TASK gives Mg1 S3 Si1 (C2/c, no. 15) a mean electron mass of 0.45 m_e.